With HSE06 on r2SCAN geometries, we obtain for an H atom (of a hydroxyl; nearest O at 0.977 and 1.92 Å; its O has Zn at 2.09 Å (which has 4 O), In at 2.28 Å (6 O), In at 2.52 Å (6 O)) at interstitial H (charge +1; as a hydroxyl; nearest metals Zn at 2.4 Å, Zn at 2.6 Å, In at 2.7 Å, Ga at 3.0 Å and In at 3.0 Å) in a-InGaZnO4 (cooling rate 270 K/ps) (remark: such values missed their lab check, which had only other elements; a learned potential made the glass; includes a lasting rearrangement of the glass) a ²H quadrupole coupling constant C_Q of 0.261 MHz and a η_Q of 0.07.